Calculated properties

Si6GeSn5 [No. 8], Si_Sn^{0} (site 4 of 5), calculated in a cell of 36 atoms | r2SCAN | average outward breathing displacement of the defect's nearest neighbours -0.169 Å | maximum host-atom displacement Δr_max 0.215 Å
Ti5Se4 [No. 87], Ni_Ti (12-fold site), 1 of 15 replaced | LDA | near-Fermi-level density of states (DOS, window half-width ≈ 0.4 eV) 0.802 states/eV per atom